Simulation summary

Calculations on CdZnTeSe (R3m) with r2SCAN+rVV10 yield a one-dimensional r.m.s. amplitude of vibration of cadmium atoms at 298 K of 0.141 Å, a one-dimensional r.m.s. amplitude of vibration of zinc atoms at 298 K of 0.130 Å, a one-dimensional r.m.s. amplitude of vibration of tellurium atoms at 298 K of 0.113 Å and a one-dimensional r.m.s. amplitude of vibration of selenium atoms at 298 K of 0.121 Å. With DFT-r2SCAN, we obtain for walstromite (BaCa₂Si₃O₉) a formation enthalpy of -3.27 eV/atom. Calculations on HfSb (P213) with DFT-r2SCAN yield a plasma frequency ωp of 4.1 eV, an rms electron speed at EF of 0.60 ×10⁶ m/s, a DOS at EF summed over both spin channels of 0.40 per eV per atom, an electron–phonon coupling constant λ of 0.31, a λtr of 0.31 and a median phonon energy weighted by α_tr²F(ω)/ω of 14 meV. With DFT-r2SCAN, we obtain for Cs₂LiPO₄ (Cmc2₁) (300 K) a median speed of the phonons responsible for heat conduction along the easiest heat-flow direction of 1.6 km/s and a median lifetime of phonons carrying heat along the best-conducting direction of 7.2 ps.